DFT results

amorphous indium gallium zinc oxide (In:Ga:Zn = 10:1:1 in atomic ratio) with interstitial hydrogen, site average | HISS (remark: a learned potential made the glass; leaves out levels buried in the valence band, so may be too shallow) | occupied Kohn–Sham level of H with respect to the conduction-band bottom at charge -1 -2.37 eV
amorphous indium gallium zinc oxide (In:Ga:Zn = 1:4:1 in atomic ratio) with interstitial hydrogen, averaged over 5 sites, each with 1 Ga neighbours | HSE06 (remark: a learned potential made the glass; probably too shallow; leaves out levels buried in the valence band) | occupied Kohn–Sham level of H with respect to the conduction-band bottom at charge -1 -2.60 eV